Calculated properties

With DFT-PBEsol, we obtain for InGa2Al2As5 in Cm an enthalpy of formation of -0.11 eV atom⁻¹. Calculations on Ca3Zn2Ge4 in C2/m with optB88-vdW (remark: doubtful: it includes the strain energy of another functional's geometry) yield an enthalpy of formation of -0.50 eV atom⁻¹. With DFT-PBEsol, we obtain for Mn₂GaLiO₆ in R3, No. 146 an enthalpy of formation of -1.83 eV atom⁻¹. Calculations on WPd2 in Immm with PET-OMat-S (machine-learned potential) yield an enthalpy of formation of -0.09 eV atom⁻¹. With DFT-r2SCAN, we obtain for Ag8Ga in I4/mmm an enthalpy of formation of 0.00 eV atom⁻¹. With DFT-PBEsol, we obtain for ordered Mo₁.₅W₀.₅O₃ in R3, No. 146 an enthalpy of formation of -1.81 eV atom⁻¹. With DFT-r2SCAN, we obtain for SrAs₂O₆ in P6₃/mcm, No. 193 an enthalpy of formation of -1.94 eV atom⁻¹. With r²SCAN-L, we obtain for Ba3SrTa4Ir4 in I4mm (remark: doubtful: it includes the strain energy of another functional's geometry) an enthalpy of formation of -0.37 eV atom⁻¹. With SCAN, we obtain for ordered CsK₀.₅Rb₀.₅Se₃ in Cm, No. 8 (remark: doubtful: it includes the strain energy of another functional's geometry) an enthalpy of formation of -0.96 eV atom⁻¹. Calculations on ordered In₀.₂₅Ga₀.₇₅P in Pm3̄m, No. 221 with PET-MAD-S 1.6 (machine-learned potential) yield an enthalpy of formation of 0.00 eV atom⁻¹. Calculations on AgNa₂Cl₃ in Immm, No. 71 with DFT-r2SCAN yield an enthalpy of formation of -1.60 eV atom⁻¹. Calculations on RhZrAs in P6̄2m, No. 189 with DFT-HSE06 (remark: doubtful: it includes the strain energy of another functional's geometry) yield an enthalpy of formation of -1.26 eV atom⁻¹. Calculations on Au3Ag2 in I4/mmm with DFT-HSE06 (remark: doubtful: it includes the strain energy of another functional's geometry) yield an enthalpy of formation of -0.05 eV atom⁻¹. With DFT-r2SCAN, we obtain for Zn₃Ni₄Ge in I4/mmm, No. 139 an enthalpy of formation of -0.24 eV atom⁻¹. Calculations on RhMg₂Si in P6₃/mmc, No. 194 with r²SCAN+rVV10 yield an enthalpy of formation of -0.57 eV atom⁻¹. Calculations on Ga₄Au₃AgZr₂Mg₄ in Pm, No. 6 with DFT-r2SCAN yield an enthalpy of formation of -0.45 eV atom⁻¹. With rVV10, we obtain for ordered Hf₀.₂₅Zr₀.₇₅S₁.₅Se₀.₅ in Cm, No. 8 an enthalpy of formation of -1.60 eV atom⁻¹. Calculations on Ni₄CoFe in Pmm2, No. 25 with r²SCAN+rVV10 (remark: doubtful: it includes the strain energy of another functional's geometry) yield an enthalpy of formation of -0.05 eV atom⁻¹. With DFT-PBEsol, we obtain for ZrNbMoIr in F-43m an enthalpy of formation of -0.44 eV atom⁻¹. Calculations on ordered KCaAs₀.₇₅P₀.₂₅ in I4mm, No. 107 with DFT-HSE06 yield an enthalpy of formation of -0.92 eV atom⁻¹. Calculations on Mg2ZnN2 in I4/mmm with r²SCAN+D3(BJ)-ATM yield an enthalpy of formation of -0.65 eV atom⁻¹. With PET-MAD-S 1.6 (machine-learned potential), we obtain for Ca4MgCdP2As2 in Cm an enthalpy of formation of -1.18 eV atom⁻¹. With HSE06+D3(BJ), we obtain for Hf2Sn2S5Se3 in Pm an enthalpy of formation of -1.13 eV atom⁻¹. With DFT (LDA), we obtain for AuYBaTe₃ in Cmcm, No. 63 (remark: doubtful: it includes the strain energy of another functional's geometry) an enthalpy of formation of -1.23 eV atom⁻¹.